Relaxed structures from a DFT study of interstitial C near the interface of amorphous HfO2 on amorphous In3GaZn2O8

They can include metastable forms and reference structures, such as a clean host or a free molecule. Learned potentials proposed many of the starting structures, and made any amorphous part.

A periodic cell (CGa10Hf40In30O160Zn20, charge +3, net moment 1 μB), relaxed in r2SCAN:
261
Lattice="11 0 0 0 11 0 0 0 26.6804" pbc="T T T"
O 7.815 0.984 0.009
C 5.866 5.798 0.152
In 1.73 9.27 0.175
O 6 7.148 0.272
Zn 7.069 3.13 0.528
O 4.494 5.448 0.462
O 4.026 0.173 0.577
O 3.482 8.216 0.593
Ga 0.823 4.095 0.732
In 9.658 1.789 0.873
O 6.711 5.098 0.945
O 10.511 5.504 0.906
O 0.362 7.879 1.123
O 6.62 9.676 1.086
Zn 4.599 1.926 1.198
O 8.741 7.482 1.708
In 9.877 9.396 1.751
O 0.825 10.36 1.758
O 1.921 5.124 1.918
O 0.396 2.749 2.041
O 8.607 3.27 1.984
In 4.569 9.697 1.986
Zn 7.122 0.4 2.117
In 8.718 5.359 2.129
In 3.6 6.575 2.084
Zn 6.91 7.928 2.052
O 9.107 0.273 2.393
O 6.22 2.333 2.367
Ga 0.628 6.464 2.364
In 1.687 1.079 2.506
O 3.394 2.257 2.679
Zn 5.974 4.193 2.889
O 5.112 7.826 2.894
O 2.008 7.327 3.273
O 3.032 10.501 3.251
Zn 2.939 3.982 3.379
O 4.476 5.17 3.501
O 5.749 10.797 3.467
O 10.336 5.875 3.612
Zn 7.772 2.467 3.834
O 7.369 5.329 3.809
In 1.566 9.197 3.884
O 10.393 9.168 3.883
Zn 4.293 0.963 4.005
In 10.977 3.575 4.033
O 0.602 1.359 4.351
O 7.346 8.181 4.352
In 9.858 0.166 4.55
In 9.299 7.476 4.631
In 5.617 6.698 4.669
O 7.91 0.733 4.867
O 9.191 3.377 4.915
O 1.77 4.098 4.875
In 6.637 9.933 5.244
O 3.482 1.395 5.637
O 6.749 3.139 5.66
Ga 7.878 4.649 5.663
O 3.764 6.977 5.723
O 1.826 9.326 5.924
In 1.523 1.046 6.32
In 2.593 5.34 6.325
O 6.564 5.902 6.293
O 4.759 9.699 6.314
O 10.604 0.032 6.531
O 9.803 7.988 6.547
Ga 3.353 8.504 6.657
In 7.58 1.475 6.889
Ga 4.261 0.362 7.002
Zn 5.356 3.431 6.964
O 9.069 5.235 7.028
Zn 0.237 9.158 7.055
O 7.462 10.35 7.13
O 5.563 1.515 7.502
O 3.912 4.426 7.57
O 0.996 5.532 7.558
In 10.625 3.966 7.83
O 0.86 2.248 7.944
Ga 9.126 6.911 7.859
O 2.719 0.24 7.966
O 9.085 2.369 7.962
Zn 6.239 6.06 8.153
O 2.877 8.064 8.373
In 10.217 0.57 8.573
O 7.557 7.46 8.716
O 6.354 4.112 8.757
O 0.453 9.766 8.897
In 7.023 9.593 9.022
Zn 1.448 6.729 9.061
O 10.356 6.974 9.255
Zn 2.115 1.922 9.408
Zn 5.448 1.271 9.518
In 2.582 9.771 9.592
O 5.007 10.347 9.566
O 7.335 1.268 9.678
In 4.34 4.448 9.662
O 9.004 10.026 9.715
In 7.987 3.35 9.778
O 9.995 4.232 9.822
O 5.274 6.417 9.849
O 3.994 2.421 9.888
O 2.652 5.65 10.275
Ga 10.456 8.779 10.261
O 10.403 1.209 10.516
O 1.274 8.01 10.723
O 2.308 0.45 10.787
Ga 9.79 5.912 10.805
In 7.014 7.045 11.002
In 3.776 7.193 11.134
O 6.657 9.065 11.132
O 1.649 2.962 11.198
O 8.002 5.245 11.186
In 8.495 0.553 11.252
O 9.167 7.659 11.344
In 10.601 3.021 11.632
O 3.535 9.154 11.597
Ga 5.169 10.093 11.555
Zn 0.728 0.372 11.838
O 8.498 2.677 11.801
In 3.576 1.898 11.951
O 4.088 4.071 12.073
In 2.042 4.785 12.127
O 10.783 9.693 12.093
O 5.461 0.864 12.196
O 10.872 5.229 12.184
O 5.412 6.772 12.563
In 1.343 8.358 12.804
Zn 8.077 4.208 12.918
O 8.045 10.671 13.028
In 9.13 8.788 13.126
O 10.865 1.506 13.175
O 2.609 6.607 13.199
Ga 5.012 5.1 13.257
O 2.683 1.008 13.63
O 5.226 9.836 13.672
O 6.423 4.098 13.801
O 10.723 7.505 13.889
O 1.264 3.939 13.97
Zn 5.886 8.034 14.04
O 7.738 7.699 14.117
Hf 6.399 0.385 14.213
O 9.225 4.593 14.422
Hf 10.998 5.594 14.382
Zn 3.421 10.352 14.37
Zn 9.833 0.736 14.689
Hf 1.24 2.042 14.703
O 2.252 8.776 14.707
O 4.348 5.287 14.998
O 5.249 1.918 15.09
Hf 3.188 6.978 15.33
O 8.141 0.387 15.387
O 0.552 10.983 15.403
Zn 8.306 6.706 15.601
O 10.479 2.434 15.681
O 4.918 7.993 15.735
Hf 5.866 3.895 15.76
O 1.524 5.928 15.831
O 5.906 10.729 16.193
O 2.522 2.381 16.254
O 10.029 5.943 16.27
O 7.531 2.783 16.354
Hf 9.282 3.854 16.419
O 6.983 5.43 16.419
O 3.196 10.671 16.36
Hf 1.386 9.73 16.65
Hf 4.393 1.202 16.818
O 7.683 7.914 17.113
Hf 7.871 0.895 17.294
O 2.545 7.802 17.314
O 10.855 8.266 17.35
Hf 5.888 8.94 17.283
O 4.726 3.436 17.381
O 0.201 4.126 17.607
Hf 0.654 6.386 17.637
O 9.584 10.649 17.668
Hf 2.07 3.297 17.942
O 8.668 4.634 18.223
O 6.005 1.268 18.273
O 9.287 2.051 18.25
Hf 7.099 5.991 18.395
O 5.325 7.291 18.403
Hf 9.121 8.783 18.358
O 7.326 10.053 18.542
O 1.417 10.605 18.496
O 3.429 1.851 18.68
O 2.254 5.2 18.745
O 4.661 9.787 18.773
O 0.925 2.093 19.089
Hf 3.547 8.072 19.18
Hf 10.557 0.513 19.253
Hf 5.276 2.95 19.389
Hf 10.095 3.663 19.403
O 6.123 4.74 19.522
O 10.699 5.892 19.521
O 8.333 7.179 19.558
O 1.51 7.708 19.786
O 10.179 9.371 19.969
Hf 2.645 0.538 20.055
Hf 6.292 10.96 20.162
O 6.864 2.18 20.463
Hf 1.554 5.766 20.624
O 4.608 1.026 20.741
O 9.894 1.936 20.692
O 8.761 4.468 20.744
O 3.788 6.75 20.692
O 2.989 9.583 20.778
O 0.777 0.102 20.984
O 0.549 4.009 20.983
O 4.31 3.66 21.074
O 8.021 10.817 21.133
Hf 9.328 6.334 21.166
Hf 0.782 9.029 21.244
O 2.353 1.913 21.604
O 5.883 9.536 21.689
Hf 7.522 3.381 21.895
O 0.156 6.935 21.944
Hf 0.395 2.145 21.991
Hf 4.49 5.454 22.086
O 8.05 7.575 22.215
O 6.466 5.064 22.498
O 2.383 5.603 22.49
Hf 4.134 2.144 22.568
Hf 4.1 9.136 22.592
Hf 8.033 9.555 22.593
O 10.132 9.377 22.793
O 2.066 8.506 22.883
O 3.973 0.066 23.094
O 6.174 2.216 23.147
O 8.916 5.364 23.069
O 8.81 2.613 23.264
O 4.964 7.15 23.367
O 0.425 0.766 23.563
O 4.153 4.053 23.567
O 0.395 3.28 23.741
Hf 7.289 6.499 23.826
Hf 1.393 6.788 23.773
O 8.526 10.863 24.255
O 7.109 8.54 24.448
Hf 9.673 4.198 24.544
Hf 7.453 1.695 24.613
O 3.197 1.999 24.563
Hf 10.638 10.23 24.586
O 4.065 9.149 24.759
O 0.009 5.825 24.905
O 6.021 0.163 25.057
O 2.881 6.205 25.106
Hf 3.96 0.166 25.179
Hf 1.073 1.935 25.159
O 0.528 8.36 25.169
O 5.827 5.547 25.404
O 8.502 6.247 25.437
O 8.034 3.405 25.513
Hf 3.915 4.017 25.505
Hf 4.437 7.344 25.463
O 1.911 10.812 25.464
Hf 7.397 9.919 25.907
O 10.666 0.692 26.077
O 10.654 3.214 26.18
Hf 10.097 7.109 26.234
O 5.269 2.792 26.28
O 9.34 9.199 26.27
O 2.202 3.376 26.385

A periodic cell (CGa10Hf40In30O160Zn20, charge +2), relaxed in r2SCAN:
261
Lattice="11 0 0 0 11 0 0 0 26.6804" pbc="T T T"
O 6.138 7.909 0.226
O 4.408 5.589 0.304
C 6.69 9.045 0.261
In 1.783 9.215 0.273
O 4.322 0.125 0.591
Ga 0.823 4.156 0.729
O 3.551 8.242 0.654
In 9.65 1.913 0.901
O 10.459 5.542 0.903
Zn 4.865 1.901 1.11
O 0.347 7.874 1.16
O 6.792 9.553 1.477
O 7 5.574 1.65
In 9.87 9.422 1.78
O 0.857 10.333 1.826
O 1.935 5.123 1.933
O 0.503 2.738 1.963
In 3.68 6.493 2.018
In 4.543 9.635 2.119
O 8.816 7.62 2.308
O 9.124 0.32 2.355
Zn 7.181 0.456 2.378
O 6.337 2.306 2.426
Zn 5.932 4.174 2.361
In 8.908 5.3 2.397
Ga 0.726 6.498 2.407
Zn 6.903 7.557 2.43
In 1.728 1.101 2.46
O 3.488 2.257 2.526
O 9.057 3.206 2.755
O 5.06 7.755 3.012
O 2.131 7.415 3.189
O 3.03 10.544 3.279
Zn 2.999 3.938 3.363
O 4.613 5.057 3.438
O 5.722 10.806 3.545
O 10.582 5.844 3.687
In 1.554 9.218 3.894
Zn 4.287 1.047 3.955
Zn 7.655 2.537 3.97
In 10.921 3.554 4.044
O 10.401 9.224 3.954
O 0.598 1.365 4.303
O 7.928 5.654 4.311
In 9.867 0.189 4.548
In 9.19 7.461 4.558
O 7.144 8.135 4.656
O 1.819 3.984 4.834
In 5.553 6.575 4.807
O 7.923 0.731 4.871
In 6.548 9.947 5.342
O 3.442 1.42 5.581
O 6.979 3.124 5.69
O 9.717 3.647 5.691
O 3.692 6.9 5.784
Ga 8.032 4.684 5.904
O 1.794 9.243 5.928
In 1.486 1.198 6.305
In 2.52 5.232 6.349
O 6.255 5.529 6.412
O 4.677 9.713 6.358
O 10.61 0.081 6.527
O 9.766 7.957 6.492
Ga 3.31 8.461 6.681
Zn 5.438 3.572 6.934
Ga 4.199 0.417 6.971
In 7.588 1.446 6.96
Zn 0.18 9.174 7.009
O 7.447 10.36 7.167
O 5.537 1.56 7.427
O 8.737 5.312 7.512
O 0.908 5.57 7.528
O 3.773 4.214 7.575
In 10.506 3.991 7.721
O 2.662 0.301 7.931
Ga 9.081 7.07 7.925
O 0.809 2.295 7.964
O 9.033 2.329 8.095
Zn 6.345 6.045 8.24
O 2.878 8.069 8.418
In 10.265 0.588 8.595
O 7.481 7.591 8.734
O 6.292 4.059 8.819
O 0.444 9.762 8.866
Zn 1.405 6.739 9.04
In 6.984 9.701 9.09
O 10.343 7.051 9.274
Zn 2.076 1.975 9.411
Zn 5.391 1.32 9.465
In 4.287 4.452 9.633
In 2.57 9.819 9.566
O 4.93 10.388 9.577
O 7.26 1.185 9.69
O 9.012 10.041 9.728
In 7.98 3.363 9.777
O 10.011 4.247 9.825
O 3.95 2.432 9.908
O 5.263 6.405 9.862
O 2.615 5.661 10.254
Ga 10.455 8.807 10.277
O 10.401 1.215 10.539
O 1.26 8.02 10.73
O 2.271 0.474 10.77
Ga 9.768 5.926 10.786
In 6.987 7.088 11.036
In 3.739 7.224 11.073
O 1.626 2.98 11.212
O 7.976 5.274 11.164
O 6.606 9.11 11.159
In 8.494 0.571 11.256
O 9.134 7.677 11.352
In 10.577 3.05 11.613
O 3.495 9.169 11.603
Ga 5.111 10.135 11.565
O 8.46 2.695 11.775
Zn 0.727 0.396 11.876
In 3.543 1.926 11.959
O 4.045 4.09 12.076
In 2.011 4.81 12.123
O 10.771 9.711 12.098
O 5.417 0.894 12.219
O 10.847 5.265 12.184
O 5.359 6.792 12.546
In 1.325 8.365 12.802
Zn 8.053 4.237 12.899
O 8.04 10.7 13.038
In 9.116 8.81 13.13
O 10.793 1.531 13.168
Ga 4.982 5.118 13.246
O 2.566 6.606 13.208
O 2.594 1.001 13.591
O 5.184 9.856 13.661
O 6.394 4.107 13.771
O 10.694 7.531 13.904
O 1.21 3.941 13.964
Zn 5.851 8.055 14.001
O 7.702 7.696 14.067
Hf 6.365 0.399 14.209
Zn 3.375 10.371 14.348
O 9.198 4.608 14.409
Hf 10.97 5.61 14.38
Zn 9.765 0.733 14.674
Hf 1.169 2.046 14.695
O 2.226 8.78 14.697
O 4.333 5.29 14.995
O 5.215 1.928 15.062
Hf 3.157 6.976 15.32
O 8.098 0.35 15.411
O 0.481 10.967 15.376
Zn 8.294 6.724 15.56
O 10.41 2.423 15.682
Hf 5.846 3.879 15.738
O 4.898 7.984 15.692
O 1.492 5.93 15.824
O 2.481 2.396 16.21
O 5.839 10.739 16.154
O 7.509 2.763 16.346
O 9.998 5.952 16.272
O 3.111 10.721 16.311
Hf 9.241 3.876 16.419
O 7.017 5.401 16.376
Hf 1.344 9.733 16.625
Hf 4.362 1.202 16.807
O 7.675 7.929 17.063
Hf 5.855 8.947 17.22
Hf 7.844 0.89 17.313
O 4.708 3.409 17.338
O 2.542 7.815 17.28
O 10.821 8.269 17.377
O 0.146 4.099 17.584
Hf 0.644 6.391 17.642
O 9.562 10.636 17.692
Hf 2.018 3.288 17.901
O 5.979 1.266 18.261
O 9.246 2.018 18.305
O 8.629 4.584 18.252
Hf 7.082 5.987 18.343
O 5.327 7.329 18.383
Hf 9.073 8.765 18.356
O 7.284 10.031 18.494
O 1.34 10.59 18.48
O 3.385 1.857 18.64
O 4.552 9.845 18.586
O 2.239 5.169 18.662
O 0.878 2.083 19.078
Hf 3.553 8.085 19.158
Hf 10.525 0.515 19.256
Hf 5.253 2.96 19.389
Hf 10.07 3.628 19.418
O 6.056 4.766 19.422
O 10.705 5.825 19.49
O 8.387 7.105 19.454
O 1.484 7.659 19.664
Hf 2.62 0.553 20.015
O 10.008 9.381 20.12
Hf 6.144 10.858 20.091
O 6.821 2.277 20.478
Hf 1.598 5.736 20.579
O 3.685 6.634 20.591
O 4.572 1.035 20.705
O 2.903 9.581 20.682
O 9.879 1.899 20.769
O 8.815 4.409 20.841
O 0.594 3.971 20.949
O 0.767 0.102 20.957
O 4.312 3.673 21.083
Hf 9.38 6.295 21.107
O 5.502 9.292 21.141
Hf 0.867 9.008 21.159
O 7.786 10.841 21.183
O 2.373 1.917 21.557
O 0.213 6.898 21.858
O 8.165 7.673 21.949
Hf 0.446 2.146 21.973
Hf 7.44 3.4 21.953
Hf 4.483 5.48 22.077
O 6.5 5.194 22.321
Hf 8.6 9.59 22.382
O 2.363 5.58 22.464
Hf 4.131 9.121 22.535
Hf 4.119 2.158 22.6
O 2.157 8.478 22.801
O 10.586 9.286 22.802
O 4.107 0.068 23.092
O 8.918 5.546 23.134
O 6.061 2.416 23.227
O 4.996 7.279 23.173
O 0.714 0.794 23.564
O 8.535 2.807 23.587
O 4.089 4.113 23.577
Hf 7.279 6.757 23.611
O 0.297 3.269 23.718
Hf 1.412 6.813 23.703
O 7.375 8.866 23.991
O 9.06 10.863 23.997
O 3.227 1.953 24.596
Hf 9.643 4.258 24.553
Hf 10.967 10.271 24.611
O 4.225 9.127 24.759
O 0 5.873 24.868
O 6.115 0.4 25.037
O 5.908 5.865 24.977
O 2.903 6.253 24.993
Hf 7 2.339 25.069
Hf 4.043 0.094 25.173
Hf 1.12 2.029 25.158
O 0.683 8.335 25.209
Hf 7.77 10.312 25.422
Hf 3.881 4.216 25.531
O 8.428 6.651 25.458
Hf 4.526 7.275 25.492
O 2.021 10.724 25.54
O 8.064 3.905 25.851
O 10.832 0.763 26.118
O 5.368 2.975 26.2
O 10.634 3.281 26.186
Hf 10.194 7.17 26.191
O 2.185 3.508 26.309
O 9.463 9.268 26.302
Zn 7.067 5.468 26.445
O 8.011 1.15 26.482

A periodic cell (CGa10Hf40In30O160Zn20, charge +2), relaxed in r2SCAN:
261
Lattice="11 0 0 0 11 0 0 0 26.6804" pbc="T T T"
O 7.927 0.879 0.042
C 7.298 7.265 0.022
O 4.307 5.518 0.239
In 1.924 9.211 0.198
O 4.129 0.097 0.557
O 3.641 8.146 0.637
Ga 0.897 4.074 0.768
O 10.505 5.487 0.902
In 9.625 1.866 0.963
Zn 4.883 1.834 1.084
O 0.524 7.793 1.145
O 6.746 9.697 1.169
O 7.047 5.106 1.465
O 0.966 10.326 1.682
In 10.066 9.419 1.867
O 0.55 2.661 1.975
O 1.991 5.04 1.977
In 3.803 6.407 2.038
Zn 7.11 7.767 1.967
In 4.733 9.588 2.014
Zn 7.247 0.323 2.19
In 8.895 5.248 2.357
O 8.991 7.624 2.395
O 9.233 0.253 2.46
In 1.829 1.018 2.461
O 6.295 2.119 2.544
O 3.539 2.212 2.531
Ga 0.83 6.439 2.456
Zn 5.997 4.01 2.587
O 9.089 3.137 2.746
O 5.362 7.651 2.824
O 2.269 7.304 3.244
O 3.158 10.43 3.227
Zn 3.045 3.857 3.417
O 4.654 5.007 3.494
O 5.86 10.666 3.565
O 10.624 5.765 3.666
Zn 4.481 0.991 3.875
Zn 7.738 2.343 3.955
In 10.972 3.504 4.009
In 1.802 9.112 4.034
O 10.658 9.185 3.987
O 7.939 5.616 4.241
O 0.699 1.341 4.294
In 10.006 0.12 4.605
In 9.284 7.427 4.561
In 5.772 6.576 4.72
O 7.287 8.098 4.844
O 1.87 3.883 4.914
O 8.07 0.665 4.964
In 6.677 9.932 5.387
O 3.564 1.373 5.48
O 7.053 3.066 5.637
O 9.789 3.638 5.674
Ga 8.092 4.633 5.843
O 3.899 6.879 5.812
O 1.96 9.052 6.057
In 1.609 1.406 6.264
In 2.632 5.25 6.323
O 6.326 5.451 6.36
O 4.802 9.699 6.43
O 9.88 8 6.472
O 10.809 0.098 6.556
Ga 3.523 8.385 6.792
Ga 4.275 0.42 6.913
Zn 5.505 3.562 6.88
In 7.658 1.451 6.987
Zn 0.31 9.184 7.037
O 7.544 10.373 7.227
O 5.599 1.56 7.423
O 8.805 5.363 7.424
O 1 5.613 7.484
O 3.826 4.162 7.551
In 10.556 4.048 7.699
O 2.731 0.398 7.873
Ga 9.126 7.126 7.876
O 0.881 2.384 7.959
O 9.112 2.341 8.103
Zn 6.495 6.01 8.172
In 10.367 0.608 8.587
O 3.069 8.087 8.572
O 7.536 7.613 8.704
O 6.382 4.03 8.783
O 0.556 9.766 8.908
Zn 1.389 6.704 9.055
In 7.056 9.719 9.117
O 10.363 7.067 9.242
Zn 5.447 1.341 9.448
Zn 2.119 2.093 9.423
In 2.659 9.984 9.502
In 4.383 4.448 9.597
O 4.944 10.42 9.591
O 7.314 1.173 9.709
O 9.101 10.056 9.738
In 8.048 3.355 9.781
O 10.055 4.284 9.807
O 5.379 6.373 9.771
O 4.014 2.453 9.922
O 2.703 5.662 10.197
Ga 10.52 8.804 10.285
O 10.47 1.256 10.529
In 3.797 7.376 10.664
O 2.305 0.558 10.772
Ga 9.796 5.953 10.773
O 1.237 7.883 10.766
In 7.01 7.087 11.057
O 6.587 9.102 11.135
O 1.663 3.051 11.193
O 8.008 5.284 11.158
In 8.584 0.587 11.262
O 9.159 7.697 11.334
In 10.629 3.088 11.63
O 3.476 9.18 11.567
Ga 5.108 10.155 11.566
O 8.514 2.713 11.785
Zn 0.77 0.41 11.886
In 3.571 1.979 11.974
O 4.054 4.112 12.083
In 2.051 4.891 12.079
O 10.83 9.716 12.092
O 5.434 0.916 12.22
O 10.865 5.288 12.178
O 5.253 6.845 12.45
In 1.363 8.353 12.797
Zn 8.104 4.268 12.902
O 8.048 10.689 13.015
In 9.136 8.815 13.118
O 10.804 1.539 13.167
Ga 4.992 5.183 13.202
O 2.321 6.528 13.416
O 2.603 1.033 13.588
O 5.18 9.881 13.65
O 6.413 4.17 13.722
O 1.218 3.937 13.928
O 7.666 7.646 13.941
O 10.681 7.57 13.94
Zn 5.816 8.057 13.926
Hf 6.365 0.432 14.172
Zn 3.374 10.4 14.344
O 9.229 4.675 14.419
Hf 0.042 5.645 14.374
Zn 9.768 0.784 14.685
Hf 1.178 2.082 14.694
O 2.236 8.808 14.712
O 5.211 1.963 15.028
O 4.351 5.33 14.969
Hf 3.121 6.964 15.346
O 0.471 0.01 15.388
O 8.079 0.424 15.378
Zn 8.301 6.719 15.461
O 4.874 8.008 15.633
O 10.412 2.492 15.676
Hf 5.844 3.904 15.678
O 1.507 5.859 15.913
O 2.457 2.454 16.239
O 5.841 10.808 16.157
O 7.505 2.811 16.34
O 7.02 5.43 16.326
O 10.003 5.989 16.293
O 3.113 10.784 16.298
Hf 9.24 3.928 16.442
Hf 1.361 9.769 16.603
Hf 4.359 1.27 16.809
O 7.628 7.989 16.94
Hf 5.802 8.974 17.139
Hf 7.794 0.94 17.292
O 4.75 3.405 17.294
O 2.516 7.846 17.301
O 10.809 8.338 17.311
Hf 0.623 6.468 17.639
O 9.498 10.702 17.64
O 0.069 4.096 17.669
Hf 1.961 3.327 17.932
Hf 9.033 8.831 18.238
O 5.979 1.284 18.311
O 9.221 2.067 18.285
O 8.537 4.632 18.311
Hf 6.984 6.047 18.262
O 5.275 7.408 18.35
O 4.485 9.905 18.546
O 7.232 10.028 18.48
O 1.31 10.624 18.468
O 3.386 1.924 18.659
O 2.169 5.209 18.689
O 0.902 2.064 19.114
Hf 10.488 0.553 19.219
Hf 3.527 8.147 19.224
O 5.881 4.891 19.305
Hf 5.287 3.013 19.371
O 10.628 5.925 19.449
O 8.244 7.239 19.384
Hf 9.962 3.669 19.459
O 1.421 7.733 19.687
Hf 2.546 0.613 19.993
O 9.98 9.399 20.004
Hf 5.959 10.655 20.037
O 6.88 2.606 20.519
Hf 1.482 5.791 20.567
O 3.571 6.635 20.595
O 4.588 1.016 20.692
O 9.829 1.927 20.724
O 2.766 9.65 20.711
O 0.547 3.98 20.915
Hf 9.265 6.485 20.935
O 0.667 0.147 20.958
O 4.236 3.629 21.032
O 8.867 4.579 21
O 5.207 9.034 20.972
Hf 0.725 9.078 21.161
O 7.437 10.718 21.357
O 2.341 1.852 21.649
O 0.042 6.966 21.855
Hf 0.381 2.151 21.984
Hf 4.327 5.41 22.016
Hf 7.451 3.554 22.087
O 8.088 7.638 22.094
O 6.34 5.294 22.16
O 2.224 5.615 22.451
Hf 3.955 9.054 22.536
Hf 4.164 2.093 22.553
Hf 8.347 9.593 22.63
O 1.989 8.486 22.799
O 10.345 9.419 22.86
O 4.157 10.979 23.061
O 4.856 7.216 23.242
O 6.163 2.365 23.305
O 8.808 2.589 23.379
O 3.976 4.005 23.478
O 8.426 5.274 23.547
O 0.448 0.804 23.597
Hf 6.977 6.656 23.636
O 0.445 3.301 23.74
Hf 1.245 6.815 23.702
O 7.306 8.756 24.149
O 8.667 10.921 24.349
Hf 9.698 4.072 24.548
O 3.254 1.888 24.567
Hf 10.765 10.296 24.722
Hf 7.448 1.737 24.79
O 10.706 5.944 24.806
O 3.959 9.033 24.784
O 5.727 5.52 24.927
O 2.683 6.19 24.973
O 6.06 0.159 25.122
Hf 3.997 0.027 25.153
Hf 1.141 1.948 25.183
O 0.609 8.347 25.242
Hf 3.924 4.029 25.459
Hf 4.345 7.119 25.475
O 1.902 10.767 25.451
O 8.13 3.42 25.723
O 8.149 6.674 25.907
Hf 7.456 9.926 25.92
O 6.288 7.775 26.082
O 10.742 0.757 26.166
O 5.389 2.888 26.226
O 10.685 3.242 26.207
O 2.228 3.394 26.332
Hf 10.25 7.157 26.335
Zn 6.652 4.505 26.381
O 9.412 9.143 26.401
